* Cd2Sn2AsSb3 (space group #5), (100) plane strained biaxially by -2.25%, remaining dimensions unchanged: HSE calculated smallest direct gap 0.374 eV
* CsMg3ZnPAs2 (space group Pmm2): GW (G₀W₀@r2SCAN) calculated smallest direct gap 2.050 eV, median energy of the optical transitions 5.056 eV
* Zr2WRu3Si3 (space group #38): PET-OMat-S (machine-learned potential) formation energy -0.71 eV/atom
* bunsenite (NiO), (001) plane strained biaxially by +1.6%, remaining dimensions unchanged: GGA-PBEsol (remark: not the ground state) magnetic moment 0.65 μB/atom
* TbCuAs2 (space group #129), +1.5% isotropic strain within the (001) plane: GGA-PBEsol strain normal to the (001) plane -1.474 %
* GaAl5P5As (space group #156), -1.2% isotropic strain within the (0001) plane: r²SCAN electron effective mass 0.33 m_e
* FeCo5Au2N2 (space group #139): r²SCAN volume 11.3 Å³/atom
* CmPd3 (space group #221), -1.5% [110] uniaxial strain: HSE calculated band gap 0.00 eV
* K2PdF3Cl (space group #38): GGA-PBEsol calculated smallest direct gap 1.383 eV
* RhNi7 (space group Fm-3m): GGA-PBEsol volume 10.9 Å³/atom
* brookite TiO2 (space group Pbca), +1.5% uniaxial strain along [100]: rigid-ion Morse (force field) energy relative to the unstrained cell 1.938 meV/atom, uniaxial stress, positive in tension 3.862 GPa
* Bi2RuTiO6 (space group #12), external pressure of 12 GPa: r²SCAN calculated band gap 0.00 eV
* Zn2SSe (space group #122): PET-OMat-S (machine-learned potential) volume 21.8 Å³/atom
* Ni2In (space group #62), under uniaxial strain of +1.5% in the [001] direction, other dimensions fixed: AM05 density of states within about 0.4 eV of the Fermi level 0.842 states/eV per atom
* A15 Mo3Sn: SOGGA volume 16.1 Å³/atom
* RaSb2O6 (space group #162): GGA-PBEsol electron effective mass 0.38 m_e